Formula & Case & Functional & Remark & Result \\
\hline
V_O near an interface of Hf0.5Zr0.5O2/SiO2/Si(001) & 3.6 Å into the amorphous Hf0.5Zr0.5O2 from interface 2, the first interface of SiO2 with Hf0.5Zr0.5O2, at a site bonded to 1 Hf + 3 Zr, Fermi level at the VBM of Si, against O2 molecules & DFT (r2SCAN) & one site in one model; the defect moves or rebonds away from this site; not converged with the cell's size; a lower structure may be missing; not checked against measurements & defect formation energy E_f for q = +2 3.72 eV \\
dangling bond on an N atom bonded to three Ga, near the HfO2–GaN(0001) interface & 1.1 Å into the GaN from interface 2, the N face, (000-1), of GaN against HfO2, total charge 0, reaction: N-H + H′2 → N-H′ + HH′ & RPBE & one path at one site in one model; the path dips below its start; not checked against measurements & energy change of the reaction (products minus reactants) -1.00 eV \\
the aqueous cleavage of the Si-N bond of Si(NH2)(OH)2-NH2 (a cluster model of silicon nitride) by HF2⁻ with NH4⁺ & 3 further explicit waters, etchant at 1 mol/L, its parts already together, associative path & PBE0-D3(BJ)/SMD//B3LYP-D4 & this method missed its lab check; ωB97M-V's Si-N barriers are far below those from measured etch rates & largest free energy barrier at 25 °C measured from the reactants or any preceding minimum 27.5 kJ mol⁻¹; log10(k_Eyring/s⁻¹) per bond at 25 °C with 1 mol/L pre-associated etchant 8.0 \\
pristine RuO2(110) & ordered monolayer of the carboxylic acid C5H10O2 (R-COOH → RCOO* + H*, R = butyl, H* on a surface anion), 2.55 molecules per nm², 1 per cell & rev-vdW-DF2 & not checked against measurements; r2SCAN+rVV10's magnetism here may be an artefact; without spin, though the layer may be magnetic & SAM formation energy per molecule vs the unfunctionalized surface and gas-phase precursor (negative if exothermic) -3.06 eV; ΔE_rxn per unit area (vs uncoated surface + gas, negative if exothermic) -7.8 eV/nm² \\